Relaxed structures from a DFT study of a Si dangling bond (backed by two Si and one O) near the interface of Al2O3/SiO2 on Si(001)

They can include metastable forms and reference structures, such as a clean host or a free molecule. Learned potentials proposed many of the starting structures, and made any amorphous part.

A reaction's end (Al42H5O119Si118, net moment 1 μB), relaxed in r2SCAN:
284
Lattice="10.8885 0 0 0 10.8885 0 -0.3053 0.1939 35.7492" pbc="T T T"
Si 7.109 7.077 0.082
Si 1.074 6.565 0.268
Si 6.63 1.129 0.424
Si 9.268 9.37 0.395
Si 3.627 3.551 0.522
Si 9.85 4.271 0.517
Si 4.332 9.934 0.549
Si 2.019 1.79 0.615
Si 5.498 8.146 1.522
Si 2.711 5.433 1.591
Si 8.189 5.52 1.594
Si 0.025 8.204 1.631
Si 5.466 2.719 1.722
Si 0.167 2.72 1.752
Si 8.167 10.885 1.774
Si 2.891 0.137 2.008
Si 4.129 6.803 2.92
Si 9.608 1.369 3.036
Si 6.854 4.141 2.984
Si 9.557 6.846 3.035
Si 1.4 9.544 3.049
Si 1.434 4.138 3.125
Si 6.809 9.48 3.059
Si 4.258 1.45 3.302
Si 8.235 2.764 4.359
Si 0.021 5.477 4.423
Si 5.484 5.481 4.36
Si 2.792 8.159 4.356
Si 8.21 8.183 4.421
Si 0.047 10.902 4.424
Si 2.806 2.814 4.514
Si 5.555 10.852 4.511
Si 1.416 1.39 5.782
Si 6.93 1.376 5.774
Si 9.569 4.097 5.783
Si 4.171 4.16 5.824
Si 1.426 6.823 5.753
Si 6.845 6.82 5.762
Si 4.13 9.511 5.793
Si 9.576 9.548 5.784
Si 5.537 2.731 7.107
Si 8.208 5.468 7.13
Si 0.069 8.184 7.113
Si 2.776 10.905 7.127
Si 0.062 2.745 7.155
Si 2.778 5.494 7.16
Si 5.504 8.169 7.158
Si 8.255 10.919 7.166
Si 4.16 1.383 8.47
Si 9.619 1.369 8.528
Si 1.428 4.119 8.527
Si 6.858 4.095 8.478
Si 4.13 6.835 8.53
Si 9.597 6.828 8.486
Si 1.429 9.532 8.479
Si 6.882 9.544 8.514
Si 8.242 2.767 9.821
Si 5.477 5.429 9.842
Si 5.476 10.887 9.849
Si 2.833 2.757 9.858
Si 0.064 5.5 9.888
Si 2.764 8.195 9.881
Si 8.268 8.187 9.879
Si 0.094 10.863 9.858
Si 6.847 1.411 11.12
Si 1.493 1.334 11.157
Si 9.578 4.121 11.208
Si 6.855 6.789 11.155
Si 4.129 4.143 11.294
Si 1.417 6.871 11.298
Si 4.115 9.529 11.253
Si 9.673 9.504 11.284
Si 8.238 0.074 12.416
Si 0.14 2.725 12.426
Si 5.467 8.08 12.526
Si 5.555 2.749 12.553
Si 8.183 5.477 12.571
Si 2.769 10.893 12.633
Si 2.743 5.52 12.7
Si 0.128 8.177 12.805
Si 6.984 9.431 13.592
Si 9.627 1.422 13.726
Si 4.141 1.435 13.869
Si 1.297 4.078 13.945
Si 6.892 4.072 13.973
Si 9.538 6.706 14.05
Si 4.192 6.836 14.107
Si 1.526 9.635 14.231
Si 8.678 3.048 15.109
Si 8.411 8.478 15.106
Si 2.923 2.951 15.175
Si 10.358 4.832 15.247
H 6.748 0.175 15.348
Si 5.265 5.095 15.335
Si 10.584 10.821 15.258
O 9.609 9.529 15.401
Si 5.276 0.27 15.521
Si 3.348 8.611 15.455
O 4.036 4.061 15.613
O 4.6 9.659 15.587
O 8.281 2.222 16.493
O 2.356 2.339 16.587
H -0.128 5.14 16.649
O 7.698 8.359 16.585
O 10.435 0.661 16.727
H 5.13 0.986 16.8
O 5.819 5.363 16.838
O 3.072 8.202 17.039
Si 9.179 1.336 17.53
Si 8.075 7.844 18.046
O 7.88 6.26 18.076
Si 2.542 2.387 18.185
Si 6.503 5.426 18.285
O 3.8 10.44 18.284
O 8.305 0.282 18.372
O 9.802 2.438 18.54
Si 3.291 8.914 18.473
O 4.104 2.055 18.633
O 9.571 8.089 18.619
O 2.23 3.851 18.832
O 1.593 1.292 18.897
O 6.93 4.024 18.969
O 7.074 8.659 19.158
O 1.839 8.97 19.219
Si 4.31 0.628 19.361
O 5.645 6.164 19.394
O 4.233 8.33 19.602
Al 7.588 10.37 19.717
O 5.822 0.258 19.923
Si 9.918 2.725 20.1
Al 5.752 7.718 20.085
Si 9.662 8.027 20.249
O 0.056 3.934 20.315
Si 1.674 4.056 20.348
Al 1.512 1.037 20.598
Si 7.041 3.809 20.57
O 9.16 9.552 20.633
O 3.462 0.7 20.788
O 8.497 3.077 20.771
Si 1.54 8.768 20.767
O 10.523 1.343 20.855
O 2.122 5.448 20.937
O 8.892 6.803 20.873
O 0.24 7.877 20.872
O 5.867 2.831 21.044
O 2.128 2.694 21.239
O 7.788 0.465 21.332
Al 6.239 1.207 21.447
O 1.352 10.268 21.473
O 7.135 5.059 21.623
Al 9.482 10.968 21.672
O 6.072 7.921 21.783
O 2.507 8.162 21.938
Al 3.531 1.942 22.241
Al 8.782 5.638 22.15
Al 2.828 6.395 22.172
O 4.45 5.833 22.491
O 5.135 1.18 22.81
O 9.835 4.528 22.889
Al 6.237 5.99 23.024
Al 2.335 9.932 23.045
Al 5.558 8.634 23.254
O 10.017 10.845 23.273
O 2.559 0.835 23.37
O 8.049 6.455 23.545
O 4.04 9.559 23.503
O 3.337 3.174 23.553
O 2.311 5.835 23.779
Al 3.998 4.779 23.922
O 5.867 4.562 24.047
O 6.393 9.999 24.091
O 0.485 2.48 24.245
Al 4.925 11.007 24.174
O 5.774 7.279 24.305
Al 10.091 3.751 24.376
Al 10.182 1.161 24.484
Al 2.186 2.199 24.523
O -0.162 7.54 24.452
O 1.657 9.432 24.609
Al 1.019 6.292 24.84
Al 8.995 7.213 24.79
O 8.942 2.355 24.885
O 8.825 8.953 25.032
Al -0.153 9.281 25.213
O -0.076 4.977 25.421
Al 7.314 9.625 25.552
O -0.111 0.172 25.737
O 4.091 4.733 25.701
Al 3.117 9.403 25.685
Al 5.93 4.267 25.781
O 4.148 10.954 25.752
O 3.737 7.782 25.919
O 5.772 2.325 25.965
Al 5.377 7.201 26.028
Al 7.625 2.137 26.205
O 2.657 2.189 26.227
O 7.687 0.243 26.316
O 7.612 3.94 26.354
O 1.471 6.572 26.528
O 8.849 6.756 26.518
O 6.225 8.674 26.635
O 6.28 5.856 26.724
Al 4.322 1.728 26.829
O -0.158 9.074 27.033
Al 0.269 5.359 27.207
Al 3.325 4.707 27.251
Al 7.975 5.392 27.315
O 2.478 9.224 27.34
Al 2.612 7.457 27.546
Al 0.173 10.989 27.473
O 1.643 4.237 27.565
O -0.068 2.08 27.7
Al 9.597 7.938 27.731
O 9.644 4.526 27.819
Al 1.652 2.426 27.881
O 8.095 1.922 27.956
O 4.185 3.33 27.994
O 3.897 6.221 27.958
O 1.763 0.591 28.08
Al 8.117 10.977 28.064
O 8.179 8.908 28.244
O 4.365 0.718 28.411
Al 9.458 2.872 28.428
Al 6.4 8.761 28.439
O 10.566 6.63 28.498
Al 3.033 10.37 28.503
O 9.773 10.857 28.713
O 4.638 9.037 28.892
O 6.672 10.724 29.01
O 8.078 5.761 29.332
O 6.028 7.131 29.427
O 2.308 7.247 29.416
Si 5.473 0.711 29.717
O 2.262 2.732 29.686
Al 9.896 5.305 29.668
Al 4.126 6.733 29.689
Al 4.04 3.276 29.768
O 9.353 3.556 30.051
O 5.365 2.22 30.228
O 0.8 4.843 30.24
O 2.832 9.891 30.207
O 4.098 5.024 30.437
Si 9.943 10.755 30.361
Si 7.105 6.468 30.464
Si 4.316 9.247 30.524
O 0.557 0.184 30.695
Al 1.217 6.713 30.736
O 9.675 9.213 30.705
O 8.921 0.922 30.937
Si 1.378 3.445 30.942
O 10.245 6.634 31.007
O 5.144 10.567 30.951
O 4.334 7.821 31.183
O 7.841 7.646 31.288
Al 9.429 2.507 31.474
Al 1.698 10.134 31.513
Si 9.392 7.91 31.582
O 0.259 2.679 31.746
O 6.584 5.578 31.722
O 2.696 3.618 31.94
O 1.182 8.447 31.933
Si 3.37 5.096 31.995
O 2.225 6.162 32.035
O 8.294 2.895 32.66
O 2.615 10.943 32.712
O 4.457 5.336 33.129
O 9.817 8.067 33.138
Si 6.048 5.546 33.291
Si 0.507 8.375 33.45
O 0.646 9.895 33.981
Si 7.734 3.118 34.106
O 6.599 4.266 34.066
Si 2.022 10.775 34.18
O 6.346 6.789 34.306
O 1.144 7.362 34.526
O 7.038 1.831 34.8
H 3.66 3.948 34.845
O 1.59 1.278 34.872
O 8.958 3.612 35.031
O 3.018 9.825 35.048
H 9.475 10.31 34.982
O 7.9 8.446 35.559
O 5.177 0.25 35.707
O 10.568 5.592 35.657

A reaction's end (Al42H5O119Si118, net moment 1 μB), relaxed in r2SCAN:
284
Lattice="10.8885 0 0 0 10.8885 0 -0.3053 0.1939 35.7492" pbc="T T T"
Si 7.102 7.077 0.079
Si 1.068 6.562 0.27
Si 6.622 1.128 0.424
Si 9.259 9.372 0.392
Si 3.616 3.549 0.521
Si 9.845 4.268 0.516
Si 2.009 1.787 0.611
Si 4.324 9.933 0.55
Si 5.49 8.146 1.522
Si 2.703 5.43 1.593
Si 8.181 5.518 1.589
Si 0.016 8.204 1.627
Si 5.455 2.718 1.72
Si 0.16 2.719 1.753
Si 8.158 10.884 1.774
Si 2.881 0.137 2.007
Si 4.119 6.804 2.918
Si 9.597 1.37 3.035
Si 6.843 4.143 2.981
Si 9.546 6.847 3.031
Si 1.388 9.545 3.046
Si 1.424 4.138 3.127
Si 6.798 9.483 3.061
Si 4.246 1.453 3.302
Si 8.223 2.766 4.356
Si 0.009 5.479 4.422
Si 5.473 5.483 4.358
Si 2.78 8.161 4.353
Si 8.2 8.184 4.42
Si 0.036 10.902 4.422
Si 2.796 2.816 4.516
Si 5.541 10.856 4.513
Si 1.404 1.391 5.781
Si 6.916 1.385 5.776
Si 9.556 4.101 5.781
Si 4.159 4.165 5.825
Si 1.413 6.827 5.751
Si 6.833 6.823 5.76
Si 4.114 9.513 5.792
Si 9.564 9.551 5.783
Si 0.048 2.747 7.15
Si 5.526 2.743 7.113
Si 8.195 5.472 7.128
Si 0.057 8.188 7.114
Si 2.761 10.907 7.128
Si 2.765 5.499 7.159
Si 5.489 8.172 7.155
Si 8.239 10.922 7.162
Si 4.149 1.386 8.465
Si 9.597 1.377 8.521
Si 1.413 4.12 8.521
Si 6.843 4.114 8.489
Si 4.115 6.841 8.532
Si 9.583 6.831 8.483
Si 1.413 9.537 8.484
Si 6.862 9.549 8.51
Si 2.822 2.759 9.847
Si 8.225 2.775 9.821
Si 5.463 10.895 9.85
Si 0.049 5.5 9.882
Si 5.461 5.45 9.861
Si 2.757 8.204 9.885
Si 8.244 8.187 9.871
Si 0.068 10.871 9.853
Si 1.475 1.341 11.14
Si 6.835 1.419 11.123
Si 9.562 4.125 11.207
Si 6.837 6.812 11.183
Si 4.119 4.135 11.29
Si 1.41 6.864 11.285
Si 4.112 9.539 11.261
Si 9.642 9.507 11.266
Si 8.228 0.083 12.417
Si 0.135 2.732 12.413
Si 5.537 2.747 12.567
Si 8.157 5.47 12.575
Si 5.481 8.132 12.574
Si 2.749 10.909 12.617
Si 2.738 5.51 12.684
Si 0.097 8.172 12.762
Si 9.63 1.428 13.713
Si 6.892 9.605 13.732
Si 4.137 1.417 13.892
Si 1.3 4.071 13.932
Si 6.873 4.073 14.001
Si 9.518 6.721 14.025
Si 4.17 6.826 14.094
Si 1.472 9.623 14.169
Si 8.7 3.059 15.094
Si 8.403 8.5 15.094
Si 5.439 10.796 15.092
Si 2.92 2.948 15.189
Si 10.362 4.855 15.225
Si 10.587 10.819 15.242
Si 5.241 5.112 15.363
Si 3.2 8.54 15.422
O 9.614 9.527 15.415
O 3.984 4.107 15.618
O 4.413 9.614 15.587
O 8.361 2.21 16.477
O 2.336 2.342 16.592
H -0.128 5.159 16.628
O 7.708 8.325 16.573
O 10.489 0.645 16.721
H 6.216 2.386 16.681
H 5.544 2.583 16.923
O 5.764 5.396 16.878
O 2.905 8.188 17.013
Si 9.237 1.323 17.527
Si 8.085 7.819 18.035
O 7.881 6.236 18.066
Si 2.537 2.366 18.186
O 3.839 10.419 18.223
Si 6.495 5.425 18.308
O 8.348 0.277 18.366
Si 3.245 8.919 18.414
O 9.846 2.432 18.539
O 4.102 2.021 18.609
O 9.58 8.056 18.614
O 2.244 3.828 18.843
O 1.595 1.267 18.895
O 6.923 4.014 18.976
O 7.083 8.656 19.124
O 1.835 9.061 19.229
Si 4.316 0.593 19.331
O 5.691 6.159 19.458
O 4.194 8.256 19.489
Al 7.607 10.354 19.695
O 5.832 0.24 19.893
Al 5.729 7.76 20.046
Si 9.94 2.712 20.102
Si 9.685 8.004 20.244
O 0.079 3.92 20.334
Si 1.698 4.031 20.361
Al 1.52 1.004 20.594
Si 7.051 3.79 20.574
O 9.186 9.53 20.625
O 3.468 0.656 20.765
O 8.514 3.069 20.758
O 0.275 7.846 20.843
Si 1.556 8.769 20.766
O 10.535 1.326 20.855
O 8.917 6.786 20.885
O 2.167 5.414 20.953
O 5.883 2.804 21.051
O 2.146 2.658 21.239
O 7.8 0.446 21.307
Al 6.242 1.17 21.428
O 1.346 10.252 21.504
O 7.152 5.03 21.645
O 6.035 8.099 21.709
Al 9.489 10.949 21.664
O 2.542 8.155 21.921
Al 8.807 5.61 22.149
Al 3.542 1.909 22.236
Al 2.87 6.387 22.17
O 4.492 5.827 22.515
O 5.137 1.136 22.794
O 9.857 4.5 22.89
Al 6.274 5.911 23.076
Al 2.342 9.91 23.058
Al 5.569 8.637 23.246
O 9.999 10.836 23.273
O 2.577 0.809 23.376
O 3.347 3.148 23.549
O 8.068 6.411 23.554
O 4.034 9.528 23.573
O 2.334 5.822 23.775
Al 4.001 4.752 23.931
O 5.873 4.506 24.077
O 6.401 9.997 24.101
O 0.495 2.451 24.248
Al 4.934 10.999 24.19
O 5.819 7.269 24.281
Al 10.109 3.727 24.379
Al 10.182 1.139 24.49
Al 2.196 2.174 24.525
O -0.15 7.511 24.455
O 1.658 9.403 24.614
Al 1.037 6.267 24.838
Al 9.009 7.186 24.796
O 8.953 2.343 24.901
O 8.837 8.926 25.032
Al -0.14 9.254 25.221
O -0.059 4.953 25.422
Al 7.331 9.61 25.549
O -0.108 0.145 25.738
O 4.089 4.7 25.709
Al 3.147 9.37 25.661
Al 5.923 4.231 25.813
O 4.159 10.941 25.768
O 3.76 7.744 25.911
O 5.778 2.291 25.974
Al 5.407 7.19 26.008
Al 7.633 2.112 26.219
O 2.662 2.168 26.231
O 7.709 0.222 26.322
O 7.604 3.911 26.387
O 1.487 6.544 26.528
O 8.858 6.731 26.522
O 6.24 8.659 26.63
O 6.286 5.84 26.718
Al 4.325 1.697 26.836
O -0.147 9.047 27.039
Al 0.278 5.336 27.209
Al 3.325 4.681 27.259
Al 7.981 5.371 27.325
O 2.502 9.196 27.321
Al 2.63 7.432 27.542
Al 0.179 10.964 27.474
O 1.645 4.209 27.573
O -0.063 2.053 27.706
Al 9.606 7.914 27.737
O 9.654 4.502 27.82
Al 1.657 2.397 27.886
O 8.101 1.895 27.969
O 4.195 3.307 27.998
O 3.901 6.189 27.967
O 1.77 0.561 28.079
Al 8.126 10.953 28.072
O 8.187 8.882 28.249
O 4.369 0.695 28.419
Al 9.465 2.85 28.433
Al 6.406 8.739 28.438
O 10.576 6.606 28.499
Al 3.044 10.339 28.495
O 9.782 10.829 28.716
O 4.644 9.014 28.89
O 6.676 10.698 29.011
O 8.086 5.741 29.331
O 6.034 7.108 29.424
O 2.315 7.229 29.415
Si 5.478 0.686 29.721
O 2.269 2.708 29.691
Al 9.905 5.282 29.67
Al 4.131 6.707 29.691
Al 4.047 3.251 29.773
O 9.359 3.537 30.054
O 5.372 2.195 30.233
O 0.807 4.821 30.243
O 2.839 9.867 30.203
O 4.103 4.999 30.441
Si 9.952 10.736 30.363
Si 7.111 6.45 30.462
Si 4.322 9.222 30.522
O 0.566 0.169 30.693
Al 1.225 6.695 30.736
O 9.686 9.194 30.709
O 8.928 0.903 30.936
Si 1.384 3.423 30.946
O 10.253 6.615 31.006
O 5.151 10.541 30.954
O 4.341 7.797 31.182
O 7.849 7.628 31.284
Al 9.432 2.488 31.477
Al 1.707 10.117 31.509
Si 9.399 7.89 31.583
O 6.588 5.564 31.722
O 0.263 2.659 31.75
O 2.699 3.598 31.947
O 1.19 8.432 31.934
Si 3.374 5.075 31.998
O 2.231 6.144 32.034
O 8.295 2.878 32.66
O 2.613 10.934 32.712
O 4.462 5.318 33.13
O 9.822 8.046 33.139
Si 6.052 5.538 33.291
Si 0.511 8.363 33.45
O 0.641 9.884 33.979
Si 7.738 3.108 34.106
O 6.611 4.264 34.07
Si 2.015 10.768 34.179
O 6.34 6.786 34.303
O 1.149 7.353 34.528
O 7.034 1.827 34.802
H 3.649 3.948 34.844
O 1.579 1.271 34.869
O 8.964 3.6 35.03
O 3.01 9.822 35.05
H 9.466 10.316 34.981
O 7.892 8.447 35.554
O 5.168 0.25 35.706
O 10.561 5.59 35.656

A reaction's end (Al42H5O119Si118, net moment 1 μB), relaxed in r2SCAN:
284
Lattice="10.8885 0 0 0 10.8885 0 -0.3053 0.1939 35.7492" pbc="T T T"
Si 7.089 7.094 0.082
Si 1.054 6.578 0.277
Si 6.606 1.146 0.428
Si 9.244 9.391 0.396
Si 3.596 3.567 0.524
Si 9.832 4.283 0.521
Si 1.991 1.803 0.615
Si 4.309 9.95 0.557
Si 5.474 8.163 1.526
Si 2.685 5.447 1.601
Si 8.165 5.534 1.591
Si -0.002 8.222 1.63
Si 5.437 2.738 1.72
Si 8.141 0.014 1.779
Si 0.145 2.736 1.762
Si 2.865 0.154 2.012
Si 4.1 6.823 2.924
Si 9.577 1.39 3.041
Si 6.823 4.162 2.983
Si 9.527 6.865 3.034
Si 1.369 9.564 3.05
Si 1.406 4.157 3.135
Si 6.779 9.503 3.066
Si 4.228 1.474 3.304
Si 0.015 0.032 4.426
Si 8.2 2.785 4.359
Si -0.011 5.499 4.427
Si 5.453 5.501 4.362
Si 2.758 8.18 4.357
Si 8.18 8.202 4.423
Si 2.777 2.835 4.522
Si 5.521 10.878 4.517
Si 1.382 1.411 5.784
Si 6.895 1.404 5.783
Si 9.531 4.122 5.782
Si 4.138 4.184 5.83
Si 1.391 6.848 5.757
Si 6.811 6.843 5.763
Si 4.091 9.536 5.793
Si 9.543 9.569 5.788
Si 2.736 0.038 7.133
Si 0.02 2.766 7.147
Si 5.505 2.764 7.119
Si 8.173 5.494 7.133
Si 0.034 8.208 7.122
Si 8.216 0.048 7.169
Si 2.742 5.519 7.164
Si 5.464 8.194 7.153
Si 4.126 1.405 8.468
Si 9.574 1.395 8.524
Si 1.381 4.14 8.516
Si 6.821 4.139 8.494
Si 4.091 6.87 8.531
Si 9.558 6.852 8.494
Si 1.387 9.559 8.493
Si 6.837 9.562 8.516
Si 2.787 2.779 9.837
Si 8.2 2.793 9.821
Si 0.024 5.518 9.888
Si 5.441 5.486 9.857
Si 2.73 8.224 9.891
Si 8.216 8.202 9.888
Si 0.041 10.894 9.863
Si 5.438 10.909 9.851
Si 1.455 1.36 11.146
Si 6.807 1.439 11.119
Si 9.54 4.135 11.212
Si 6.816 6.818 11.214
Si 4.077 4.176 11.256
Si 1.381 6.885 11.291
Si 9.607 9.536 11.277
Si 4.088 9.553 11.268
Si 8.194 0.116 12.438
Si 0.119 2.756 12.42
Si 5.467 2.773 12.508
Si 8.134 5.448 12.595
Si 5.464 8.16 12.594
Si 2.724 10.925 12.624
Si 2.724 5.541 12.686
Si 0.056 8.187 12.762
Si 9.614 1.462 13.726
Si 6.853 9.648 13.761
Si 4.112 1.445 13.881
Si 1.29 4.1 13.932
Si 9.478 6.731 14.034
Si 6.764 3.927 14.128
Si 4.155 6.848 14.11
Si 1.441 9.632 14.161
H 6.403 2.709 15.065
Si 8.773 3.103 15.15
Si 8.373 8.524 15.098
Si 5.394 10.839 15.13
Si 2.896 2.966 15.195
Si 10.572 10.835 15.243
Si 10.393 4.915 15.256
Si 5.197 5.123 15.4
Si 3.172 8.565 15.418
O 9.589 9.549 15.404
O 4.359 9.658 15.597
O 3.929 4.134 15.67
H 6.033 0.521 16.342
O 8.386 2.256 16.518
O 2.309 2.333 16.586
H -0.075 5.248 16.646
O 7.701 8.346 16.585
O 10.488 0.646 16.727
O 5.735 5.396 16.915
O 2.872 8.199 17.005
Si 9.253 1.338 17.548
Si 8.087 7.823 18.04
O 7.881 6.239 18.051
Si 2.563 2.362 18.174
O 3.857 10.402 18.235
Si 6.501 5.426 18.326
O 8.365 0.291 18.383
Si 3.24 8.911 18.409
O 4.14 2.008 18.553
O 9.888 2.433 18.557
O 9.584 8.054 18.619
O 2.28 3.821 18.846
O 1.628 1.266 18.899
O 6.939 4.011 18.981
O 7.09 8.662 19.128
O 1.839 9.068 19.236
Si 4.34 0.598 19.317
O 5.732 6.156 19.502
O 4.186 8.209 19.458
Al 7.62 10.357 19.703
O 5.852 0.243 19.89
Al 5.729 7.773 20.045
Si 9.968 2.721 20.118
Si 9.695 8.007 20.249
O 0.108 3.929 20.342
Si 1.728 4.033 20.36
Al 1.546 1.009 20.597
Si 7.069 3.789 20.58
O 9.199 9.534 20.629
O 3.497 0.676 20.756
O 8.538 3.078 20.764
Si 1.569 8.773 20.773
O 10.56 1.332 20.869
O 8.928 6.789 20.892
O 0.285 7.853 20.852
O 2.201 5.417 20.95
O 5.901 2.804 21.056
O 2.167 2.663 21.245
O 7.815 0.453 21.314
Al 6.253 1.166 21.431
O 1.37 10.258 21.509
O 7.17 5.024 21.66
O 6.026 8.166 21.695
Al 9.504 10.955 21.668
O 2.558 8.158 21.924
Al 3.562 1.915 22.239
Al 8.823 5.61 22.154
Al 2.892 6.391 22.172
O 4.514 5.834 22.527
O 5.152 1.137 22.8
O 9.878 4.503 22.894
Al 6.294 5.896 23.095
Al 2.354 9.916 23.067
Al 5.579 8.646 23.252
O 10.013 10.838 23.278
O 2.594 0.814 23.379
O 3.362 3.151 23.555
O 8.083 6.407 23.563
O 4.04 9.529 23.598
O 2.347 5.825 23.776
Al 4.011 4.756 23.94
O 5.883 4.499 24.091
O 6.411 10.002 24.111
Al 4.947 11.006 24.201
O 0.507 2.452 24.253
O 5.839 7.273 24.279
Al 10.123 3.729 24.384
Al 10.192 1.142 24.495
Al 2.209 2.177 24.529
O -0.138 7.513 24.461
O 1.666 9.408 24.62
Al 1.049 6.269 24.841
Al 9.022 7.189 24.803
O 8.964 2.348 24.907
O 8.848 8.928 25.037
Al -0.13 9.257 25.227
O -0.048 4.955 25.427
Al 7.343 9.614 25.555
O -0.101 0.148 25.744
O 4.096 4.703 25.717
Al 3.162 9.372 25.659
Al 5.928 4.23 25.828
O 4.17 10.948 25.777
O 3.773 7.743 25.913
O 5.786 2.293 25.984
Al 5.421 7.195 26.007
Al 7.643 2.116 26.225
O 2.671 2.172 26.236
O 7.72 0.225 26.328
O 7.612 3.914 26.397
O 1.499 6.545 26.532
O 8.867 6.734 26.528
O 6.249 8.663 26.634
O 6.295 5.844 26.722
Al 4.332 1.699 26.843
O -0.137 9.05 27.045
Al 0.287 5.34 27.214
Al 3.331 4.685 27.266
Al 7.99 5.375 27.332
O 2.516 9.199 27.321
Al 2.641 7.436 27.544
Al 0.187 10.967 27.48
O 1.652 4.212 27.58
O -0.055 2.056 27.714
Al 9.614 7.919 27.743
O 9.663 4.506 27.827
Al 1.665 2.4 27.892
O 8.109 1.899 27.976
O 4.203 3.311 28.005
O 3.907 6.191 27.974
O 1.779 0.563 28.083
Al 8.133 10.957 28.078
O 8.194 8.885 28.254
O 4.375 0.7 28.427
Al 9.472 2.854 28.44
Al 6.413 8.743 28.443
O 10.585 6.61 28.505
Al 3.052 10.341 28.498
O 9.789 10.832 28.72
O 4.651 9.02 28.895
O 6.683 10.702 29.017
O 8.092 5.746 29.335
O 6.039 7.112 29.426
O 2.321 7.235 29.419
Si 5.485 0.69 29.728
O 2.275 2.711 29.698
Al 9.911 5.286 29.675
Al 4.135 6.71 29.698
Al 4.054 3.254 29.779
O 9.361 3.542 30.061
O 5.379 2.199 30.241
O 0.811 4.825 30.248
O 2.846 9.872 30.209
O 4.106 5.002 30.448
Si 9.959 10.742 30.367
Si 7.116 6.456 30.465
Si 4.329 9.226 30.528
O 0.572 0.175 30.693
Al 1.229 6.7 30.738
O 9.693 9.2 30.713
O 8.933 0.908 30.94
Si 1.387 3.426 30.952
O 10.257 6.621 31.011
O 5.158 10.544 30.961
O 4.349 7.801 31.187
O 7.853 7.635 31.284
Al 9.434 2.493 31.483
Al 1.712 10.125 31.513
Si 9.403 7.896 31.586
O 6.59 5.573 31.726
O 0.265 2.663 31.755
O 1.193 8.442 31.943
O 2.699 3.604 31.957
Si 3.375 5.08 32.003
O 2.235 6.152 32.038
O 8.296 2.881 32.667
O 2.606 10.949 32.719
O 4.463 5.323 33.135
O 9.821 8.053 33.142
Si 6.052 5.551 33.294
Si 0.508 8.374 33.456
O 0.63 9.897 33.983
Si 7.736 3.117 34.111
O 6.617 4.28 34.074
Si 2.001 10.784 34.184
O 6.332 6.801 34.306
O 1.144 7.367 34.537
O 7.021 1.841 34.805
H 3.626 3.971 34.848
O 1.561 1.287 34.873
O 8.961 3.605 35.038
H 9.451 10.336 34.985
O 2.994 9.838 35.058
O 7.875 8.467 35.558
O 5.152 0.267 35.711
O 10.545 5.608 35.661
